Simulation summary

With r2SCAN, we obtain for a neutral interstitial H atom (H(i)) in Pd6TaCa in P4/mmm (32-atom cell) a maximum host-atom displacement of 0.072 Å. With r2SCAN, we obtain for K substituting for Cs in CsF2 in I4/mmm (20% K) an a of 4.087 Å, a length of lattice vector c of 7.256 Å, a mean distance between the dopant and its 2 nearest neighbours of 2.605 Å and a change in average atomic volume of -4.806 %. Calculations on the (101) NiRh4 surface in I4/m (9.4 Å film) with HSE06 yield a calculated VBM–CBM gap of 0.00 eV. Calculations on a neutral Sc-on-As antisite in Sc2SnAs in R-3m (28-atom cell, from the pure elements) with HSE06 (remark: doubtful: it includes the strain energy of another functional's geometry) yield a ΔE_f of 6.33 eV. Calculations on MoWSeTe3 in Pmn2_1 with rVV10 yield a formation enthalpy of -0.18 eV per atom. Calculations on Co2La2B3C in P1 with MACE-MPA-0 (machine-learned potential) yield a volume per atom of 14.3 Å^3/atom. Calculations on Cu3NiTeSe3 in R3m with r2SCAN yield a density of states N(E) averaged over approximately E_F ± 0.4 eV of 0.752 states/eV per atom, a VRH shear modulus G of 13.38 GPa, a Hill-averaged Young's modulus of 35.13 GPa, a mixing energy relative to Cu3NiTe4 and Cu3NiSe4 in the P-43m structure of -6.737 meV atom⁻¹, a ν (Hill average) of 0.312 and a longitudinal wave velocity of the polycrystalline aggregate of 2.858 km s⁻¹. Calculations on the (11-20) GaNiPtSc surface in P6_3mc (10.4 Å film) with HSE06 yield a work function of 4.22 eV. Calculations on a neutral Li vacancy defect (VLi) in BaLiP in P6_3/mmc (24-atom cell) with HSE06 yield a calculated largest eigenvalue gap in the neighborhood of the Fermi level of 1.528 eV and a calculated gap between the highest occupied and lowest unoccupied levels of 0.000 eV. With SevenNet-l3i5 (machine-learned potential), we obtain for Al6OsReU4 in P-3m1 a volume per atom of 18.2 Å^3/atom. Calculations on MgCdHgTe3 in Cm with PBEsol yield an electron band mass of 0.07 m0. Calculations on the (010) monoclinic ScSr2SbO6 surface (8.5 Å film) with PBEsol yield an E_vac − E_VBM of 6.06 eV.